At the HSE06 (partly with r2SCAN force constants) + T-matrix and Boltzmann transport level, N on O's site in monoclinic HfO2 (space group P21/c) (threefold O site, charge +4, 1 unpaired electron, N relaxed off the site, like an interstitial beside a vacancy, no free-carrier scattering, 1e20 defects/cm³) (remark: the same calculation in r2SCAN missed its lab check on dopants that give free carriers; leaves out scattering by the defect's spin or reorientation; the host's anharmonic force constants fit less well than usual) shows a mean phonon-defect scattering rate from the mass change alone (1.5 THz) of 0.00014 ns⁻¹, a mean phonon-defect scattering rate from the mass change alone (2 THz) of 0.00043 ns⁻¹, a mean phonon-defect scattering rate from the mass change alone (3 THz) of 0.0022 ns⁻¹, a mean phonon-defect scattering rate from the mass change alone (4 THz) of 0.015 ns⁻¹, a mean phonon-defect scattering rate from the mass change alone (6 THz) of 0.27 ns⁻¹ and a mean phonon-defect scattering rate from the mass change alone (8 THz) of 5.3 ns⁻¹.

At the HSE06 (partly with r2SCAN force constants) + T-matrix and Boltzmann transport level, a Sr-on-Si substitution in zinc-blende GeSi (ordered model, charge state 0, off-center Sr after relaxation, akin to a vacancy–interstitial complex, defect density 1e20 cm^-3) (remark: the same calculation in r2SCAN missed its lab check; rough, as its electronic state depends on the k-points; the real, disordered material conducts heat much less well; rough, as an atom is too loosely held to be harmonic) shows a mean phonon-defect scattering rate from the mass change alone (0.5 THz) of 0.0065 ns⁻¹, a mean phonon-defect scattering rate from the mass change alone (1 THz) of 0.12 ns⁻¹, a mean phonon-defect scattering rate from the mass change alone (1.5 THz) of 0.82 ns⁻¹, a mean phonon-defect scattering rate from the mass change alone (2 THz) of 4.8 ns⁻¹, a mean phonon-defect scattering rate from the mass change alone (3 THz) of 35 ns⁻¹ and a mean phonon-defect scattering rate from the mass change alone (4 THz) of 16 ns⁻¹.

According to HSE06 (partly with r2SCAN force constants) + T-matrix and Boltzmann transport, a Sb-on-Ga substitution in indium gallium zinc oxide (ZnInGaO4) (space group R3m) (ordered structure, neutral charge state, defect concentration 1×10²⁰ cm⁻³) (remark: the same calculation in r2SCAN missed its lab check; the real, disordered material conducts heat much less well) has a mean phonon-defect scattering rate from the mass change alone (1.5 THz) of 0.33 ns⁻¹.

According to r2SCAN + T-matrix and Boltzmann transport, a Sb-on-Zn substitution in wurtzite zinc oxide (q = +2, 1 unpaired spin, defect density 1e20 cm⁻³, without phonon-carrier scattering) (remark: this method missed its lab check on dopants that give free carriers; leaves out scattering by the defect's spin or reorientation) has a mean phonon-defect scattering rate from the mass change alone (1.5 THz) of 1.1 ns⁻¹, a mean phonon-defect scattering rate from the mass change alone (2 THz) of 5.8 ns⁻¹, a mean phonon-defect scattering rate from the mass change alone (3 THz) of 23 ns⁻¹ and a mean phonon-defect scattering rate from the mass change alone (4 THz) of 17 ns⁻¹.